Calculated properties

With PBE, we obtain for HfSi2Ti (Pmc21) a longest Ti bond length in the first coordination shell of 2.816 Å.

Calculations on In2AsSb (P-4m2) with PET-OMat-S (machine-learned potential) (remark: without LO-TO splitting) yield a highest phonon wavenumber at q = 0 (without LO–TO splitting) of 185 cm⁻¹.

With PBE, we obtain for InO3Ta (R32) a D_calc of 7.479 g/cm³, a mean nearest-neighbour (NN) spacing of 2.109 Å, a lattice parameter along the a axis of 6.032 Å, a unit-cell parameter c of 14.53 Å and a mean bond length between the Ta site and its 6 nearest neighbours of 2.025 Å.

Calculations on Cd2ZnS2Se (P3m1) (+1.2% uniaxial strain along [11-20]) with Stillinger-Weber (force field) yield an E_strain of 1.103 meV per atom and a uniaxial normal stress (compression negative) of 1.213 GPa.